Computed values

Calculations on Mo(CH2CHCHCH2)3(g) + 5 NH3(g) → Mo(s) + 5 HCN(g) + 7 CH4(g) with CCSD(T) with measured sublimation enthalpies yield a 298 K reaction enthalpy of 0.00 eV.